Hf5Cr (Cmmm); r²SCAN; formation energy 0.1 eV/atom
HfTa2N (#129); DFT-LDA; electronic density of states near the Fermi level (within about 0.2 eV) 0.665 states/eV per atom
WCo2Ni (#123), using the TiCo2Ni cell parameters; r²SCAN; magnetization M 0.3 Bohr magnetons per atom
ordered ScTe0.5Se0.5 (#187), +1.5% uniaxial strain parallel to [0001]; DFT-LDA; average volume per atom 21 Å^3/atom
SnGeBi2S5 (#160); rVV10; bulk modulus B 36 GPa
Tl3Ga3S3Te2Se (P31m); SevenNet-0+D3(BJ) (machine-learned potential); formation energy -0.3 eV/atom
TiNiSi4 (#123); r²SCAN; ρ × λ parallel to the c axis 14.14 10⁻¹⁶ Ω m²
Ru2Rh (#187); GGA-PBEsol; lowest optical phonon frequency at Γ (imaginary shown as negative) 86.00 cm^-1